First-principles data

| compound | functional | remark | result |
|---|---|---|---|
| P-3m1 PtTe2 (0001)/Imma MgB7 (001) Schottky contact | r2SCAN+rVV10 with HSE06 band edges | this method failed a lab check: a barrier's change between two metals on one substrate | n-type Schottky barrier height 0.63 eV; p-type Schottky barrier height 1.53 eV |
| Pm-3m Fe4N (111)/P63/mmc MoS2 (0001) Schottky contact | r2SCAN+rVV10 with HSE06 band edges | this method failed a lab check: a barrier's change between two metals on one substrate | n-type Schottky barrier height 0.64 eV; p-type Schottky barrier height 0.81 eV |
| Hf3Rh5/N-terminated diamond (110) Schottky junction | r2SCAN with HSE06 band edges | this method failed its lab check | n-type Schottky barrier height 2.23 eV; p-type Schottky barrier height 3.07 eV |
| ZrRu/AlGaN2 (0001) Schottky junction | r2SCAN with HSE06 band edges | this method failed its lab check | n-type Schottky barrier height 1.05 eV; p-type Schottky barrier height 3.14 eV |
| amorphous Zn0.6Ti0.4O1.4 on 4H-SiC | r2SCAN with hybrid band edges | a learned potential made the glass; this method failed a lab check: barrier for electrons | conduction-edge offset (insulator relative to the semiconductor) -0.15 eV |
| TiN (110)/ML MoS2 | r2SCAN+rVV10 with HSE06 band edges | this method failed a lab check: a barrier's change between two contacts, against spectra | n-type Schottky barrier height 0.335 eV; p-type Schottky barrier height 1.742 eV |
| Si channel with a Ga2Sr2O5 dielectric | r2SCAN with hybrid band edges | a learned potential made the glass; this method failed its lab check | conduction-edge offset (insulator relative to the semiconductor) 0.602 eV; valence-edge offset (barrier for holes) 3.541 eV |
| Y3Si5/Si (001) Schottky junction, with Hf segregated at the interface | r2SCAN with HSE06 band edges | this method failed its lab check | n-type Schottky barrier height 0.26 eV; p-type Schottky barrier height 0.86 eV |